Computed values

With DFT (PBEsol), we obtain for a thin (10-10)-oriented layer of vanadium monophosphide (VP) (~8 Å thick, outermost P replaced by As) a nearest-neighbor distance averaged over all atoms of 2.343 Å, a vertical distance between the top and bottom atoms of 7.636 Å and a shortest interatomic distance between a substituted site and the remainder of the film of 2.504 Å. With DFT (r2SCAN), we obtain for Hg3S2Te(11-20) surface (No. 156) (t_film = 8.8 Å) a nearest-neighbor distance averaged over all atoms of 2.542 Å, a slab thickness between the outermost nuclei of 7.672 Å and a minimum atomic pair distance r_min of 2.482 Å. With DFT (PBEsol), we obtain for intermetallic Ta5Nb(100) surface (No. 10) (t_film = 5.7 Å) a nearest-neighbor distance averaged over all atoms of 2.660 Å, a slab thickness between the outermost nuclei of 4.123 Å and a minimum atomic pair distance r_min of 2.648 Å. With r²SCAN+D3(BJ), we obtain for a sheet of Sb4SeTe5 (C2/m) (2 layers) a nearest-neighbor distance averaged over all atoms of 2.995 Å, a vertical distance between the top and bottom atoms of 17.68 Å and an average spacing between adjacent layers of 10.31 Å. With DFT (PBE), we obtain for intermetallic TiAl4(11-20) surface (No. 166) (t_film = 4.4 Å) a nearest-neighbor distance averaged over all atoms of 2.735 Å, a slab thickness between the outermost nuclei of 2.911 Å and a minimum atomic pair distance r_min of 2.639 Å. With DFT (PBEsol), we obtain for a (11-20)-oriented surface of zinc silicon nitride (ZnSiN2) (No. 160) (t_film = 4.6 Å) a nearest-neighbor distance averaged over all atoms of 1.744 Å, a slab thickness between the outermost nuclei of 3.608 Å and a minimum atomic pair distance r_min of 1.641 Å. With DFT (PBE), we obtain for FeTeS(010) surface (No. 14) (t_film = 11.8 Å) (remark: doubtful) a nearest-neighbor distance averaged over all atoms of 2.287 Å, a slab thickness between the outermost nuclei of 11.10 Å and a minimum atomic pair distance r_min of 2.134 Å. Calculations on fluorite-type PtGa2(110) surface (No. 225) (t_film = 6.3 Å) with DFT (PBEsol) yield a nearest-neighbor distance averaged over all atoms of 2.541 Å, a slab thickness between the outermost nuclei of 4.200 Å and a minimum atomic pair distance r_min of 2.521 Å. Calculations on a (11-20)-oriented surface of potassium yttrium tetrafluoride (KYF4) (No. 166) (t_film = 10.1 Å) with DFT (PBE) yield a nearest-neighbor distance averaged over all atoms of 2.280 Å, a slab thickness between the outermost nuclei of 8.699 Å and a minimum atomic pair distance r_min of 2.120 Å. Calculations on WC-type molybdenum mononitride(11-20) surface (No. 187) (t_film = 5.7 Å) with DFT (PBE) yield a nearest-neighbor distance averaged over all atoms of 2.092 Å, a slab thickness between the outermost nuclei of 4.159 Å and a minimum atomic pair distance r_min of 2.060 Å. With DFT (PBE), we obtain for intermetallic Li3Al2(0001) surface (No. 166) (t_film = 9.4 Å) a nearest-neighbor distance averaged over all atoms of 2.683 Å, a slab thickness between the outermost nuclei of 8.159 Å and a minimum atomic pair distance r_min of 2.603 Å. With DFT (PBEsol), we obtain for D019 Ti3In(0001) surface (t_film = 4.7 Å) a nearest-neighbor distance averaged over all atoms of 2.702 Å, a slab thickness between the outermost nuclei of 2.957 Å and a minimum atomic pair distance r_min of 2.628 Å. With DFT (PBEsol), we obtain for a (110)-oriented surface of nickel monosilicide (NiSi) (No. 59) (t_film = 6.6 Å) a nearest-neighbor distance averaged over all atoms of 2.311 Å, a slab thickness between the outermost nuclei of 4.468 Å and a minimum atomic pair distance r_min of 2.294 Å. With DFT (PBEsol), we obtain for a (100)-oriented surface of zirconium cobalt nickel silicide ZrCoNiSi2 (No. 119) (t_film = 3.7 Å) a nearest-neighbor distance averaged over all atoms of 2.244 Å, a slab thickness between the outermost nuclei of 2.916 Å and a minimum atomic pair distance r_min of 2.189 Å. Calculations on intermetallic TaW(010) surface (No. 65) (t_film = 13.8 Å) with DFT (PBE) yield a nearest-neighbor distance averaged over all atoms of 2.764 Å, a slab thickness between the outermost nuclei of 11.55 Å and a minimum atomic pair distance r_min of 2.699 Å. Calculations on a sheet of rhombohedral Bi2Se3 (R-3m) (1 layer) with PBE+D3(BJ) yield a nearest-neighbor distance averaged over all atoms of 2.899 Å, a vertical distance between the top and bottom atoms of 7.045 Å and a lattice parameter a of 4.117 Å. Calculations on a (11-20)-oriented surface of mercury zinc oxide HgZnO2 (No. 156) (t_film = 5.0 Å) with DFT (PBEsol) yield a nearest-neighbor distance averaged over all atoms of 1.906 Å, a slab thickness between the outermost nuclei of 3.602 Å and a minimum atomic pair distance r_min of 1.819 Å. With PBE+D3(BJ), we obtain for an atomically thin sheet of BiSbSe2Te (No. 160) (number of layers: 1) a nearest-neighbor distance averaged over all atoms of 2.936 Å, a vertical distance between the top and bottom atoms of 7.087 Å and a lattice parameter a of 4.135 Å. Calculations on a (110)-oriented surface of cesium rubidium iodide Cs2RbI3 (No. 139) (t_film = 11.3 Å) with DFT (PBEsol) yield a nearest-neighbor distance averaged over all atoms of 3.690 Å, a slab thickness between the outermost nuclei of 7.629 Å and a minimum atomic pair distance r_min of 3.593 Å. Calculations on an atomically thin sheet of indium gallium selenide InGaSe2 (No. 164) (2 monolayers) with PBE+D3(BJ) yield a nearest-neighbor distance averaged over all atoms of 2.572 Å, a vertical distance between the top and bottom atoms of 13.34 Å and an average spacing between adjacent layers of 8.214 Å. Calculations on the (10-10) surface of TiSiC2 (P63mc) (8.3 Å film) with DFT (PBE) yield a nearest-neighbor distance averaged over all atoms of 1.874 Å, a slab thickness between the outermost nuclei of 7.891 Å and a minimum atomic pair distance r_min of 1.807 Å. With DFT (r2SCAN), we obtain for rutile-type zirconium(IV) oxide(100) surface (No. 136) (t_film = 9.7 Å) a nearest-neighbor distance averaged over all atoms of 2.015 Å, a slab thickness between the outermost nuclei of 9.276 Å and a minimum atomic pair distance r_min of 1.991 Å. Calculations on a (10-10)-oriented surface of tantalum niobium nitride Ta2NbN3 (No. 190) (t_film = 9.1 Å) with DFT (PBE) yield a nearest-neighbor distance averaged over all atoms of 2.034 Å, a slab thickness between the outermost nuclei of 8.119 Å and a minimum atomic pair distance r_min of 1.956 Å. With DFT (PBE), we obtain for gamma′-Cu3Al(100) surface (t_film = 4.2 Å) a nearest-neighbor distance averaged over all atoms of 2.600 Å, a slab thickness between the outermost nuclei of 2.196 Å and a minimum atomic pair distance r_min of 2.595 Å. With PBE+D3(BJ), we obtain for an atomically thin sheet of copper tin oxide CuSnO2 (No. 99) (2 monolayers) a nearest-neighbor distance averaged over all atoms of 2.022 Å and a vertical distance between the top and bottom atoms of 5.931 Å. With DFT (PBE), we obtain for the (111) surface of Cs2SnI6 (Fm-3m) (7.0 Å film) a nearest-neighbor distance averaged over all atoms of 3.154 Å, a slab thickness between the outermost nuclei of 3.377 Å and a minimum atomic pair distance r_min of 2.916 Å. Calculations on Pb4S3Se(10-10) surface (No. 166) (t_film = 6.2 Å) with DFT (PBE) yield a nearest-neighbor distance averaged over all atoms of 2.735 Å, a slab thickness between the outermost nuclei of 7.689 Å and a minimum atomic pair distance r_min of 2.561 Å. With DFT (PBEsol), we obtain for intermetallic Mg2PtAg(110) surface (No. 123) (t_film = 6.6 Å) a nearest-neighbor distance averaged over all atoms of 2.683 Å, a slab thickness between the outermost nuclei of 4.652 Å and a minimum atomic pair distance r_min of 2.587 Å. Calculations on CuPt-ordered In2AsSb(11-20) surface (t_film = 4.4 Å) with DFT (LDA) yield a nearest-neighbor distance averaged over all atoms of 2.613 Å, a slab thickness between the outermost nuclei of 3.052 Å and a minimum atomic pair distance r_min of 2.562 Å. Calculations on MoSiC2(11-20) surface (No. 156) (t_film = 9.3 Å) with DFT (r2SCAN) yield a nearest-neighbor distance averaged over all atoms of 1.892 Å, a slab thickness between the outermost nuclei of 8.043 Å and a minimum atomic pair distance r_min of 1.798 Å. With DFT (PBEsol), we obtain for a (010)-oriented surface of gallium aluminum nitride GaAlN2 (No. 8) (t_film = 6.3 Å) a nearest-neighbor distance averaged over all atoms of 1.842 Å, a slab thickness between the outermost nuclei of 4.796 Å and a minimum atomic pair distance r_min of 1.789 Å. With DFT (PBE), we obtain for the (110) surface of ZrS (P4/nmm) (7.7 Å film) a nearest-neighbor distance averaged over all atoms of 2.530 Å, a slab thickness between the outermost nuclei of 5.573 Å and a minimum atomic pair distance r_min of 2.437 Å.